First-principles data

At the LAK level, Ta2SrO6 (C2/m) (remark: doubtful: it includes the strain energy of another functional's geometry) shows a formation energy of -3.4 eV per atom.
At the r2SCAN-L level, a neutral barium vacancy in GaPdBa (P63/mmc) (24-atom cell, from the pure elements) (remark: doubtful: it includes the strain energy of another functional's geometry) shows a formation energy of 2.6 eV.